Simulation summary

## MnIrGa (I-4m2)
r²SCAN results
calculated bandgap: 0.00 eV

## ZrZnN2 (I4_1/amd, no. 141)
HSE06 results
calculated bandgap: 1.78 eV

## IrGa2O6 (C2, no. 5)
r²SCAN results
calculated bandgap: 0.28 eV

## K2CuTiO4 (P-4n2)
HSE06 results
calculated bandgap: 3.70 eV

## LuB3O6 (Ibam, no. 72)
HSE06 results
calculated bandgap: 6.93 eV

## MnZrP2S (P2_1/m, no. 11)
r2SCAN+rVV10 results
calculated bandgap: 0.00 eV

## double perovskite YSr2SbO6
HSE06 results
calculated bandgap: 5.78 eV

## Sc2Sr2O5 (P-3m1, no. 164)
r²SCAN results
calculated bandgap: 4.00 eV

## TiAuZnSb (Cm)
r2SCAN+rVV10 results
calculated bandgap: 0.00 eV

## LaGeO2(PO4) (P-1), no spin
r2SCAN+rVV10 results
calculated bandgap: 3.21 eV

## SnIr2O6 (P42/mnm)
r2SCAN+rVV10 results
remark: without spin-orbit coupling
calculated bandgap: 0.09 eV

## Ni2N3O3F7 (P1, no. 1)
HSE06 results
calculated bandgap: 2.47 eV